Computed values

a-SiO2 with a surface OH coverage of 4.1 per nm², reaction O-H* + Ru(EtCp)(dmpd) → O-Ru(EtCp)* + Hdmpd (Ru(EtCp)(dmpd) = (2,4-dimethylpentadienyl)(ethylcyclopentadienyl)ruthenium) at a full inhibitor layer of acetic acid (bound by AcOH + OH* → C2H3O2* + H2O; 3.4 per nm²), less one molecule per cell,, 1.45 nm² surface unit cell, gas-phase pressure of 10 Pa; transition-state theory on ωB97M-V//r2SCAN+rVV10 (remark: not checked against measurements; one patch of a glass that a learned potential made; the slab has a lower form; with estimated vibrations); log₁₀ of the net reaction rate per surface site (s⁻¹) at 150 °C, side reactions ignored -10.2; log₁₀ of the net reaction rate per surface site (s⁻¹) at 250 °C, side reactions ignored -8.5; log₁₀ of the net reaction rate per surface site (s⁻¹) at 350 °C, side reactions ignored -7.4
a-Si3N4 slab terminated by NH2 (4.3 nm⁻²) and NH (4.3 nm⁻²), reaction Si(nBu)(OH)3 → C4H11O3Si* + H* (by O-H scission, opening one of the surface's Si-N bonds; Si(nBu)(OH)3 = butyltrihydroxysilane), 1.16 nm² surface unit cell, gas-phase pressure of 10 Pa; transition-state theory on optB88-vdW//r2SCAN+rVV10 (remark: r2SCAN+rVV10 missed its lab check on sticking probabilities; crowded by its periodic images; its edge-sharing tetrahedra may be unusually reactive; one patch of a glass that a learned potential made; the product can fall back, so it assumes a further step that takes 1 s; the slab has a lower form); log₁₀ of the net reaction rate per surface site (s⁻¹) at 150 °C, side reactions ignored 0.5; log₁₀ of the net reaction rate per surface site (s⁻¹) at 250 °C, side reactions ignored 0.8; log₁₀ of the net reaction rate per surface site (s⁻¹) at 350 °C, side reactions ignored -0.6; log₁₀ of the net reaction rate per surface site (s⁻¹) at 450 °C, side reactions ignored -2.8
a-Al2O3 with a surface OH coverage of 7.2 per nm², reaction C6H6N* + H* → aniline at a full inhibitor layer of aniline (bound by aniline + OH* → C6H6N* + H2O; 4.5 per nm²), supercell area of 1.11 nm²; transition-state theory on optB88-vdW//r2SCAN+rVV10 (remark: r2SCAN+rVV10 missed its lab check on layers' densities and losses; one patch of a glass that a learned potential made; the loss may only thin the layer; the slab has a lower form); log₁₀ of the net reaction rate per surface site (s⁻¹) at 150 °C, side reactions ignored -1.5; log₁₀ of the net reaction rate per surface site (s⁻¹) at 250 °C, side reactions ignored 2.4; log₁₀ of the net reaction rate per surface site (s⁻¹) at 350 °C, side reactions ignored 5.0; log₁₀ of the net reaction rate per surface site (s⁻¹) at 450 °C, side reactions ignored 6.9
hydroxylated monoclinic ZrO2(-111) with 4.5 bridging OH nm⁻², reaction O-H* + MoCl5 → O-MoCl4* + HCl at a full inhibitor layer of (dimethylamino)trimethylsilane (bound by SiMe3(NMe2) + H* → SiC3H9* + C2H7N; 3.0 per nm²), less one molecule per cell,, 1.33 nm² surface unit cell, gas-phase pressure of 10 Pa; transition-state theory on HSE06-D3(BJ)//r2SCAN+rVV10 (remark: not checked against measurements; from a constrained structure, not a true saddle; with estimated vibrations); log₁₀ of the net reaction rate per surface site (s⁻¹) at 250 °C, side reactions ignored 4.1; log₁₀ of the net reaction rate per surface site (s⁻¹) at 400 °C, side reactions ignored 4.1; log₁₀ of the net reaction rate per surface site (s⁻¹) at 550 °C, side reactions ignored 4.0
bare ruthenium(0001), reaction [C2H3O2]* + Hf(MeCp)2Me(OMe) → Me* + [C2H3O2]Hf(MeCp)2(OMe)* (Hf(MeCp)2Me(OMe) = methoxo(methyl)bis(methylcyclopentadienyl)hafnium) at a full inhibitor layer of acetic acid (bound by AcOH → C2H3O2* + ½ H2; 7.6 per nm²), less one molecule per cell,, 1.57 nm² surface unit cell, gas-phase pressure of 10 Pa; transition-state theory on rev-vdW-DF2//r2SCAN+rVV10 (remark: not checked against measurements; a higher saddle may lie on the way; an unconfirmed saddle; with estimated vibrations); log₁₀ of the net reaction rate per surface site (s⁻¹) at 150 °C, side reactions ignored -28.3; log₁₀ of the net reaction rate per surface site (s⁻¹) at 250 °C, side reactions ignored -23.7; log₁₀ of the net reaction rate per surface site (s⁻¹) at 350 °C, side reactions ignored -20.6
bare molybdenum(110), reaction Ru(EtCp)2 → C14H17Ru* + H* (by C-H scission; Ru(EtCp)2 = bis(ethylcyclopentadienyl)ruthenium) at a full inhibitor layer of butanal (bound by butanal → C4H7O* + ½ H2; 5.9 per nm²), less one molecule per cell,, 1.54 nm² surface unit cell, gas-phase pressure of 10 Pa; transition-state theory on rev-vdW-DF2//r2SCAN+rVV10 (remark: not checked against measurements; assumes that the H is carried off; with estimated vibrations); log₁₀ of the net reaction rate per surface site (s⁻¹) at 150 °C, side reactions ignored -15.6; log₁₀ of the net reaction rate per surface site (s⁻¹) at 250 °C, side reactions ignored -12.9; log₁₀ of the net reaction rate per surface site (s⁻¹) at 350 °C, side reactions ignored -11.1
amorphous HfO2 with 6.7 OH per nm², reaction O-[C4H12NSi]* + HfCp2Cl2 → O-Hf(C5H5)2Cl* + [C4H12NSi]Cl (HfCp2Cl2 = dichlorobis(cyclopentadienyl)hafnium) at a full inhibitor layer of bis(dimethylamino)dimethylsilane (bound by SiMe2(NMe2)2 + H* → SiC4H12N* + C2H7N; 1.7 per nm²), 1.19 nm² cell, gas at 10 Pa; transition-state theory on ωB97M-V//r2SCAN+rVV10 (remark: not checked against measurements; from a constrained structure, not a true saddle; one patch of a glass that a learned potential made; the final products' energy is unknown; with estimated vibrations); log₁₀ of the net reaction rate per surface site (s⁻¹) at 150 °C, side reactions ignored -36.1; log₁₀ of the net reaction rate per surface site (s⁻¹) at 250 °C, side reactions ignored -29.3; log₁₀ of the net reaction rate per surface site (s⁻¹) at 350 °C, side reactions ignored -24.6
bare Cu(111), reaction Hf(OtBu)4 → Hf(OtBu)3* + OtBu* (Hf(OtBu)4 = tetrakis(tert-butoxo)hafnium), 1.48 nm² cell, gas at 10 Pa; transition-state theory on rev-vdW-DF2//r2SCAN+rVV10 (remark: this method missed its lab check on sticking probabilities; crowded by its periodic images; the product can fall back, so it assumes a further step that takes 1 s); log₁₀ of the net reaction rate per surface site (s⁻¹) at 150 °C, side reactions ignored -1.0; log₁₀ of the net reaction rate per surface site (s⁻¹) at 250 °C, side reactions ignored -3.8; log₁₀ of the net reaction rate per surface site (s⁻¹) at 350 °C, side reactions ignored -5.7; log₁₀ of the net reaction rate per surface site (s⁻¹) at 450 °C, side reactions ignored -7.1
bare tungsten(110), reaction Hf(OtBu)4 → Hf(OtBu)3* + OtBu* (Hf(OtBu)4 = tetrakis(tert-butoxo)hafnium) at a full inhibitor layer of 3-hexyne (bound by hexyne → C6H9* + ½ H2; 3.4 per nm²), less one molecule per cell,, 1.48 nm² surface unit cell, gas-phase pressure of 10 Pa; transition-state theory on optB88-vdW//r2SCAN+rVV10 (remark: not checked against measurements; its electronic state is in doubt; the product can fall back, so it assumes a further step that takes 1 s; with estimated vibrations); log₁₀ of the net reaction rate per surface site (s⁻¹) at 150 °C, side reactions ignored -26.0; log₁₀ of the net reaction rate per surface site (s⁻¹) at 250 °C, side reactions ignored -25.2; log₁₀ of the net reaction rate per surface site (s⁻¹) at 350 °C, side reactions ignored -24.6
clean TiN(100), reaction HfCl4 → HfCl3* + Cl*, 1.16 nm² surface unit cell, gas-phase pressure of 10 Pa; transition-state theory on optB88-vdW//r2SCAN+rVV10 (remark: r2SCAN+rVV10 missed its lab check on sticking probabilities; the product can fall back, so it assumes a further step that takes 1 s); log₁₀ of the net reaction rate per surface site (s⁻¹) at 150 °C, side reactions ignored -15.5; log₁₀ of the net reaction rate per surface site (s⁻¹) at 250 °C, side reactions ignored -12.2; log₁₀ of the net reaction rate per surface site (s⁻¹) at 350 °C, side reactions ignored -10.0; log₁₀ of the net reaction rate per surface site (s⁻¹) at 450 °C, side reactions ignored -8.5
bare cobalt(0001), reaction Hf(NMe2)4 → C8H23HfN4* + H* (by C-H scission; Hf(NMe2)4 = tetrakis(dimethylamido)hafnium) at a full inhibitor layer of (dimethylamino)trimethylsilane (bound by SiMe3(NMe2) → SiC5H14N* + ½ H2; 2.0 per nm²), 1.47 nm² surface unit cell, gas-phase pressure of 10 Pa; transition-state theory on r2SCAN+rVV10 (remark: not checked against measurements; an unconfirmed saddle; assumes that the H is carried off; the inhibitors move aside, over an unknown barrier; with estimated vibrations); log₁₀ of the net reaction rate per surface site (s⁻¹) at 150 °C, side reactions ignored -7.8; log₁₀ of the net reaction rate per surface site (s⁻¹) at 250 °C, side reactions ignored -7.4; log₁₀ of the net reaction rate per surface site (s⁻¹) at 350 °C, side reactions ignored -7.0
a-TiO2 with a surface OH coverage of 4.1 per nm², reaction O-H* + MoO2Cl2 → O-MoO2Cl* + HCl at a full inhibitor layer of butanethiol (bound by BuSH + OH* → C4H9S* + H2O; 2.7 per nm²), less one molecule per cell,, 1.46 nm² surface unit cell, gas-phase pressure of 10 Pa; transition-state theory on rev-vdW-DF2//r2SCAN+rVV10 (remark: not checked against measurements; one patch of a glass that a learned potential made; with estimated vibrations); log₁₀ of the net reaction rate per surface site (s⁻¹) at 250 °C, side reactions ignored 0.8; log₁₀ of the net reaction rate per surface site (s⁻¹) at 400 °C, side reactions ignored 0.4; log₁₀ of the net reaction rate per surface site (s⁻¹) at 550 °C, side reactions ignored 0.2